DFT results

Within r²SCAN+rVV10, Nb$_2$O$_3$(SeO$_3$)$_2$ (space group R32) (NSP calculation) is found to have a formation energy of -1.9 eV per atom.
B4 MgO was studied in r²SCAN+U, where its formation energy equals -2.9 eV per atom. Experimentally, MgO (Fm-3m) has a formation enthalpy of -602 kJ/mol (298 K).
Nb4Ga2C (space group Fd-3m) was studied in DFT (r2SCAN), where its formation energy equals -0.5 eV per atom.
AgInO(AsO$_4$) (space group P2$_1$2$_1$2$_1$) was studied in r²SCAN+rVV10, where its formation energy equals -1.2 eV per atom.
Cr2P2O7 (space group C2/m) was studied in r²SCAN+U, where its formation energy equals -2.3 eV per atom.
CoIrP (space group Pnma) was studied in DFT (r2SCAN), where its formation energy equals -0.3 eV per atom.
Zr$_3$TaMo$_2$B$_2$CN$_3$ (space group Amm2) was studied in DFT (r2SCAN), where its formation energy equals -1.2 eV per atom.
Within r²SCAN+rVV10, MgSnSb2 (space group P-4m2) is found to have a formation energy of -0.2 eV per atom.
ZnSeF$_6$ (space group Pnma) was studied in r²SCAN+rVV10, where its formation energy equals -2.1 eV per atom.
Ba$_3$SrO$_3$ (space group P-1) was studied in DFT (r2SCAN), where its formation energy equals -2.4 eV per atom.
Within r²SCAN+rVV10, SrC2 (space group C2/m) is found to have a formation energy of -0.1 eV per atom. In the lab, SrC2 (I4/mmm) shows a formation enthalpy of -18 kcal/mol (298 K).
Al$_2$CO (space group Pbca) (NSP calculation) was studied in r²SCAN+rVV10, where its formation energy equals -1.5 eV per atom.
Within DFT (r2SCAN), V$_3$Mn$_2$Fe (space group Cmmm) is found to have a formation energy of -0.2 eV per atom.
Within r²SCAN+U, CoFeVO$_5$ (space group Cmc2$_1$) is found to have a formation energy of -1.9 eV per atom.
Co$_2$FeSbO$_6$ (space group R3) was studied in r²SCAN+U, where its formation energy equals -1.5 eV per atom.
BeSnBi$_2$ (space group P3m1) was studied in r²SCAN+rVV10, where its formation energy equals 0.0 eV per atom.
Fe$_6$Pd (space group R-3) was studied in DFT (r2SCAN), where its formation energy equals 0.0 eV per atom.
Within DFT (r2SCAN), WCo$_3$ (space group P-6m2) is found to have a formation energy of 0.3 eV per atom.
W2PoO8 (space group Fd-3m) was studied in DFT (r2SCAN), where its formation energy equals -1.8 eV per atom.
YSi2N3 (space group C2/m) was studied in DFT (r2SCAN), where its formation energy equals -1.4 eV per atom.
Within r²SCAN+U, NiFe$_2$O$_4$ (space group C2/m) is found to have a formation energy of -1.6 eV per atom. In the lab, NiFe2O4 (trevorite, Fd-3m) shows a formation enthalpy of -1070.5 kJ/mol (298 K).
Within DFT (r2SCAN), PtAlNbO6 (space group P21212) is found to have a formation energy of -2.2 eV per atom.
Zn2CrS4 (space group C2/m) was studied in r²SCAN+rVV10, where its formation energy equals -0.8 eV per atom.
BaNiTiO4 (space group I4/mmm) was studied in r²SCAN+U, where its formation energy equals -2.6 eV per atom.